- Co3B (space group P-3m1): PBE ΔE$_{f}$ 0.04 eV/atom
- cobalt nickel silicide (CoNi$_{3}$Si$_{4}$) (space group R3): LDA electronic density of states near the Fermi level (within about 0.2 eV) 0.314 states/eV per atom
- SnGe$_{3}$Se$_{4}$ (space group Pm), +3% biaxial strain in the (001) plane: rev-vdW-DF2 CBM effective mass 0.28 m_e
- Pt3PdSi4 (space group Pm), +2.25% biaxial strain in the (010) plane, other dimensions held: LDA (remark: doubtful) energy difference ΔE with respect to the unstrained lattice 18.45 meV/atom
- indium fluoride (InF$_{3}$) (space group Pm$\bar{3}$m): r2SCAN CBM effective mass 0.43 m_e
- intermetallic CeMg (space group Pm$\bar{3}$m), +2.4% uniaxial strain along [001], other dimensions held: PBEsol average distance from each atom to its closest neighbor 3.280 Å, shortest Mg–neighbor distance in the first coordination shell 3.280 Å, longest Mg bond length in the first coordination shell 3.280 Å
- Zn$_{2}$NBr, isolated sheet, -1% biaxial strain in its plane: PBE (remark: without LO-TO splitting) highest optical phonon frequency at Γ 585 cm^-1
- intermetallic Co$_{3}$Pt$_{3}$Cu$_{2}$ (space group R3m): MACE-MPA-0 (machine-learned potential) lowest zone-center optical phonon frequency (negative if imaginary) 34.63 cm^-1
- ZrMoSiN (space group R3m): r2SCAN volume per atom 14.3 Å3/atom
- intermetallic NiCuAl (space group F$\bar{4}$3m), on the lattice of RuCuAl: LDA total magnetic moment per atom 0.00 Bohr magnetons per atom
- Ge$_{8}$SSe$_{7}$ (space group Pm), -1.5% biaxial strain in the (001) plane: rev-vdW-DF2 lattice parameter a 8.613 Å, cell parameter along the b axis 3.808 Å, unit cell dimension c 11.01 Å, mass density 5.363 g/cm^3, average distance from each atom to its closest neighbor 2.565 Å, shortest Ge–neighbor distance in the first coordination shell 2.447 Å
- intermetallic TiIn (space group Pm$\bar{3}$m), on the lattice of HfIn: AM05 electronic density of states near the Fermi level (within about 0.2 eV) 1.538 states/eV per atom, spin polarization P close to the Fermi level 16.93 %, largest atomic spin magnetic moment 0.422 μB
- lutetium indium sulfide (Lu$_{3}$InS$_{4}$) (space group Pm$\bar{3}$m): LDA electronic density of states near the Fermi level (within about 0.2 eV) 0.334 states/eV per atom
- In3GaTeSe3 (space group P3m1), at 0.5 GPa: HSE06@PBE theoretical E$_{g}$^dir 0.676 eV
- Ga2SeS (space group P63mc), -1.5% biaxial strain in the (0001) plane: r2SCAN+D4 volume per atom 22.6 Å3/atom
- scandium indium aluminum nitride (ScInAl$_{2}$N$_{4}$) (space group I$\bar{4}$), -3% biaxial strain in the (001) plane: optB88-vdW volume per atom 12.4 Å3/atom